DFT results

Compound; Space group; System; Functional; Result
CsNbF6; R-3; -; r²SCAN shifted to the HSE06 gap; "onset of direct absorption at 1 per μm 7.71 eV; theoretical onset above band gap 0.04 eV; onset of direct absorption at 10 per μm 8.05 eV; direct absorption at 589 nm 0.00 per μm; efficiency of an ideal solar cell 0.5 μm thick by direct absorption 0.0 %"
Sr3AuSn3; C2/m; -; r2SCAN; formation energy -0.79 eV per atom
potassium strontium lanthanum bromide (KSrLaBr6); No. 163; -; r²SCAN+rVV10; "mean Bader basin volume (K) 22.6 Å³; mean Bader basin volume (Sr) 19.6 Å³; mean Bader basin volume (La) 21.7 Å³; mean Bader basin volume (Br) 45.7 Å³"
strontium gold tin antimonide (Sr2Au4Sn3Sb); No. 115; -; r2SCAN; "interband ε2 (3 eV) 12; interband ε2 (5 eV) 5.9"
Co-Sn compound CoSn3; No. 64; -; r2SCAN; formation energy 0.09 eV per atom
Sr-Ca-Pt compound Sr2CaPt9; No. 166; -; r2SCAN; "mean Bader charge (Sr) 1.39 e; mean Bader charge (Ca) 1.50 e; mean Bader charge (Pt) -0.47 e"
Li2C2O2N8·4H2O; No. 2; -; r²SCAN+rVV10 shifted to the HSE06 gap; "refractive index at long wavelengths 1.71; electronic permittivity 2.92; refractive index at 589 nm 1.75; birefringence at long wavelengths 0.375; birefringence at 589 nm 0.421; Abbe number 25"
manganese sulfide; No. 38; -; r2SCAN; nearest neighbours (Mn–S) 2.35 Å
Sc-Mn-In compound Sc6MnIn2; No. 189; -; r2SCAN; "unscreened plasma energy of free electrons 2.74 eV; least unscreened plasma energy over polarisations 1.18 eV; lowest plasmon 13.02 eV; sunlight absorbed by an opaque piece 49 %; daylight through a 10 nm film 35 %; width of hyperbolic range 0.00 eV"
La-In-Ga compound LaInGa; No. 156; -; r2SCAN; "field gradient Vzz (La) 3.82 ×10²¹ V/m²; field gradient's asymmetry (La) 0.00; quadrupole coupling size (La) 19.0 MHz; highest NQR line (La) 4.08 MHz; field gradient Vzz (In) 0.74 ×10²¹ V/m²; field gradient's asymmetry (In) 0.00"
barium strontium zinc germanide (BaSrZn2Ge2); No. 164; -; r2SCAN; "plasma frequency 1.73 eV; rms Fermi velocity 4.12 ×10⁵ m/s; resistivity times mean free path 76.7 ×10⁻¹⁶ Ω m²; lowest plasma frequency 0.90 eV; highest plasma frequency 2.02 eV; resistivity times mean free path along best axis 59.4 ×10⁻¹⁶ Ω m²"
Pa(BH4)3; No. 226; -; r2SCAN; "nearest neighbours (B–H) 1.23 Å; nearest neighbours (Pa–H) 2.40 Å"
Li3OsCl8; C222; 189Os Mössbauer spectrum; r2SCAN; isomer shift against a source of ¹⁸⁹Ir (Os) 0.24 mm/s
rubidium calcium lead chloride (Rb2CaPbCl6); No. 14; -; r²SCAN+rVV10; volume 30.9 Å³ per atom
Zr4InC2P; No. 187; -; r2SCAN; "mean Bader basin volume (Zr) 13.6 Å³; mean Bader basin volume (In) 30.0 Å³; mean Bader basin volume (C) 15.4 Å³; mean Bader basin volume (P) 21.9 Å³"
K3ReClF6; P4/mbm; -; r2SCAN; formation energy -2.65 eV per atom